Calculated properties

Formula & Space group & Case & Theory & Remark & Result \\
\hline
Fe3Ir3Co8 & Cmmm & -1.5% uniaxial strain along [010] & r2SCAN & - & magnetic moment 1.85 μB per atom \\
Mg5 Zn1 & Pmma & - & r2SCAN & - & formation energy -0.01 eV per atom \\
Co2CuSn & Fm-3m & - & AM05 & - & density of states within about 0.2 eV of the Fermi level 0.891 states/eV per atom; mean Fermi velocity 2.404 10⁵ m/s \\
Al2 C2 Hf1 & P3m1 & - & PBEsol & - & density of states within about 0.2 eV of the Fermi level 0.413 states/eV per atom \\
Al3Ga3Sb4As2 & P3m1 & - & PET-OMat-S (machine-learned potential) & - & formation energy -0.20 eV per atom \\
F6 Na2 Te1 & P312 & - & SOGGA & - & onset of strong absorption (10 per μm) 3.926 eV; reflectance at 589 nm 7.087 %; refractive index at 589 nm 1.726; extinction coefficient at 589 nm 0.000; refractive index at 193 nm 1.679; extinction coefficient at 193 nm 0.153 \\
S2 Zr1 & - & freestanding sheet & LDA & - & ionization energy 6.50 eV \\
Cl1 Co1 H1 O1 & P6$_{3}$mc & +−+− spin arrangement & AM05 & - & magnetic moment 0.00 μB per atom \\
Ge2 Nb1 Sc2 Ti1 & P-4m2 & (001)-plane biaxial strain: -1.5% & PET-OMAD-S (machine-learned potential) & - & volume 17.9 Å³ per atom \\
Ga1 P1 W1 & C2 & (001)-plane biaxial strain: +4.5% & r2SCAN & - & lattice constant a 4.769 Å; lattice constant b 9.267 Å; lattice constant c 6.253 Å; density 10.27 g/cm³; mean distance to the nearest neighbour 2.475 Å; shortest distance from P to its first shell of neighbours 2.415 Å \\
C1 Zr2 & Pnma & - & r2SCAN & - & formation energy -0.74 eV per atom \\
Co1 Pd5 Si3 & I-4m2 & - & r2SCAN & - & lowest optical phonon at the zone centre (negative if imaginary) 84.60 cm⁻¹ \\
HfPd2In & P4/mmm & -0.75% uniaxial strain along [100] & HSEsol & - & density of states within about 0.2 eV of the Fermi level 0.339 states/eV per atom; mean Fermi velocity 5.458 10⁵ m/s; energy relative to the unstrained cell 0.171 meV/atom; uniaxial stress, positive in tension -0.614 GPa \\
Ba3 O5 Ti1 & P-43m & - & r2SCAN & - & bulk modulus 75 GPa \\
PbZn4S3Se2 & R3m & - & HSE06 & - & calculated smallest direct gap 2.010 eV; hole mass (harmonic mean over directions) 0.503 m_e \\
Mo3 V2 W2 & C2/m & (001)-plane biaxial strain: -0.75% & PET-OMAD-S (machine-learned potential) & - & energy relative to the unstrained cell 2.083 meV/atom; mean in-plane stress, positive in tension -3.001 GPa \\
Fe1 In5 Ru4 & P4/mmm & - & SevenNet-l3i5 (machine-learned potential) & - & bulk modulus 154 GPa \\
ordered GaP$_{0.25}$As$_{0.25}$Sb$_{0.5}$ & Amm2 & - & LDA & doubtful: the gap is so narrow that the bands may be crossed or inverted & calculated band gap 0.04 eV \\
Cd3 Se2 Sn1 Te2 & P4mm & - & PET-OMat-S (machine-learned potential) & doubtful: it relaxed to a cell whose proportions differ from the given one's by over 8% & volume 28.4 Å³ per atom \\
Hg5 S2 Te4 Zn1 & P3m1 & - & Stillinger-Weber (force field) & - & elastic constant C44 15.41 GPa; Poisson's ratio (Hill average) 0.350; longitudinal speed of sound in a polycrystal 3.056 km/s; transverse speed of sound in a polycrystal 1.468 km/s; elastic Debye temperature 158.7 K \\
Hg4 Pb1 S2 Se4 Zn1 & Cm & - & PET-OMat-S (machine-learned potential) & - & shear modulus (Hill average) 10.66 GPa; Young's modulus (Hill average) 29.46 GPa; Poisson's ratio (Hill average) 0.382; longitudinal speed of sound in a polycrystal 2.857 km/s; transverse speed of sound in a polycrystal 1.250 km/s; elastic Debye temperature 136.0 K \\
Sr2FeCuP2 & P-6m2 & - & PBEsol & not the ground state & formation energy -0.68 eV per atom \\
ordered Rb$_{1.5}$K$_{0.5}$ZnPb & Pm & - & PBEsol & - & lowest optical phonon at the zone centre (negative if imaginary) 33.05 cm⁻¹ \\
Bi1 Sc1 Te3 & P-1 & - & PBEsol & - & electron effective mass 0.68 electron masses \\